[DFT-PBEsol] bcc niobium, point defect Be(Nb) (remark: this method makes the host too soft in shear; this method missed its lab check): formation energy sensitivity to equibiaxial tensile strain in the (110) plane, ∂E_form/∂ε = 39 meV/%, strain derivative of the defect formation energy under uniaxial tension along [100] = 24 meV/%